We ran PBEsol on the band of the bend of OH bonded to Si (mixed with the antisymmetric Si-O stretch of OH bonded to Si; the 3rd highest in wavenumber of 3 such; one mode per cell) at the reacting site before the step O-H* + (O)2Hf(C5H5)(NMe2)* → (O)3Hf(C5H5)* + HNMe2 (earlier: HfCp(NMe2)3 binds at O-H and loses NMe2 as HNMe2, then the grafted group loses NMe2 as HNMe2 to another O-H) on amorphous SiO2 with 4.1 OH per nm² (1.5 nm² cell) (remark: not checked against measurements; one small patch, and a learned potential made the glass; rough, from few k-points) and found that its infrared intensity (per cell, summed over both in-plane directions) is 100 km/mol.